DFT results

1. MgZrTe2 (P63/mmc), at 0.5 GPa: DFT-r2SCAN electron effective mass m* 0.63 m_0
2. rhombohedral CaMgPH (R-3m), under biaxial strain of +2% in the (0001) plane: HLE17 electron effective mass m* 0.57 m_0
3. trigonal LaYSn2Sb2O12 (P31m), (0001)-plane biaxial strain: +2.25%, cell clamped out of plane: DFT-r2SCAN electron effective mass m* 0.51 m_0
4. K2LaNb5O15 (P4/mbm), -2.4% biaxial strain in the (001) plane: DFT-r2SCAN electron effective mass m* 0.73 m_0
5. rhombohedral KAg2PCl6 (R3), under biaxial strain of +1% in the (0001) plane: DFT-HSE06 electron effective mass m* 0.96 m_0
6. trigonal ordered MoSSe0.5Te0.5 (P3m1): rev-vdW-DF2 electron effective mass m* 0.59 m_0
7. monoclinic C10H8N2S2 (P21/c), external pressure of 2 GPa: HISS electron effective mass m* 1.12 m_0
8. monoclinic C10H6Ga2F4N4 (C2/m): HSE06+D3(BJ) electron effective mass m* 2.95 m_0